Computed values

crystal & case & method & on-site IFC of Ru (softest axis) [eV/Å²] & on-site force constant of Ru along the intermediate principal axis [eV/Å²] & on-site force constant of Ru along the stiffest direction [eV/Å²] \\
\hline
B4 zinc(II) oxide & Ru on the Zn site, q = +2 & r2SCAN & 19.8 & 38.4 & 38.4 \\